| Compound | Space group | System | Method | Remark | Direct multiphonon hole capture cross-section at 300 K, charge state 0 [cm²] | Direct multiphonon hole capture cross-section at 150 K, charge state 0 [cm²] | Direct multiphonon hole capture cross-section at 450 K, charge state 0 [cm²] | Direct multiphonon rate coefficient for hole capture at T = 300 K into the defect with initial charge q = 0 [cm³/s] | Local Arrhenius activation energy of the cross-section for capturing a hole at charge 0, near 300 K [eV] |
|---|---|---|---|---|---|---|---|---|---|
| beta-Si3N4 | P63/m | Os on Si's site, net spin 1 μB at charge +1 and 0 μB at charge 0 | HSE06 + one-dimensional multiphonon theory | from an extrapolated curve; such values missed their lab check badly, and real capture can be far faster | 1.5e-20 | 1.3e-20 | 2.3e-20 | 1.8e-13 | 0.02 |